Q: What does GGA-PBE give for VSiC₂ in Pm?
A: The V/N is 11.1 Å3/atom.

Q: What does vdW-DF-cx give for InB3N4 in P-43m?
A: The V/N is 8.1 Å3/atom.